Within r2SCAN+rVV10, P63/mmc Ti2GaN(0001) on Pmmn Cu3Ge(100) is found to have a work of separation of 4.11 J/m², a shortest distance across of 2.50 Å and a contact potential of -0.03 eV.
Within r2SCAN+rVV10, Fd-3m PrPt2(100) on Pm-3m ScAl3(100) is found to have a work of separation of 3.29 J/m², a shortest distance across of 2.43 Å and a contact potential of -0.16 eV.
Within r2SCAN+rVV10, P63/mmc Ti3Al(10-10) on Fm-3m ZrN(100) is found to have a work of separation of 2.63 J/m², a shortest distance across of 2.10 Å and a contact potential of 2.03 eV.
P21/m Pt6Si5(001) on Pmc21 AlGaN2(010) [wurtzite (10-10)] was studied in r2SCAN+rVV10 (remark: this method failed a lab check: work of separation), where its work of separation equals 2.25 J/m².
Within r2SCAN+rVV10, SiS2(100) on Ge2Sb2Te5(0001) is found to have a work of separation of 0.14 J/m², a shortest distance across of 3.75 Å and an interface dipole of -0.06 eV.
cubic GeTe(111) on BaCu2Se2(101) was studied in r2SCAN+rVV10, where its work of separation equals 0.70 J/m², its shortest distance across equals 2.35 Å and its interface dipole equals 0.34 eV.
P63mc BeO(11-20) on F-43m SiC(110) was studied in r2SCAN+rVV10, where its work of separation equals 1.39 J/m², its shortest distance across equals 1.70 Å and its interface dipole equals -1.41 eV.
Within r2SCAN+rVV10, MoSi2(001) on InGaN2(010) [wurtzite (10-10)] (remark: this method failed a lab check: work of separation) is found to have a work of separation of 2.67 J/m².
Within r2SCAN+rVV10, ZrH2(101) on tetragonal YSi2(001) is found to have a work of separation of 1.99 J/m², a shortest distance across of 2.26 Å and a contact potential of -0.57 eV.
Zr(10-11) on InS(101) was studied in r2SCAN+rVV10 (remark: this method failed a lab check: work of separation), where its work of separation equals 3.05 J/m².
the Au(001)/Al2SiO5(001) (andalusite type) interface was studied in r2SCAN+rVV10 (remark: this method failed a lab check: a work of adhesion's change between two substrates), where its work of separation equals 0.73 J/m², its work of adhesion (at most twice the metal's surface energy) equals 0.73 J/m² and its contact angle equals 119 degrees.
Within r2SCAN+rVV10, BL SnS is found to have a work of separation of 0.482 J/m², a shear stiffness of 50.6 GPa/nm and a gap between the layers' outermost nuclei of 2.688 Å.